Calculated properties

MACE-MPA-0 (machine-learned potential) run on Ni2Cu [C2/c] finished: volume = 11.2 Å³ per atom